Task: estimate the r²SCAN+D3(BJ) result for monoclinic Hf2H4Se3S (Cm) (remark: doubtful: the cell and its end members may not have kept one structure).
Answer: energy of mixing from HfH2Se2 and HfH2S2 in the C2/m structure 0.405 meV/atom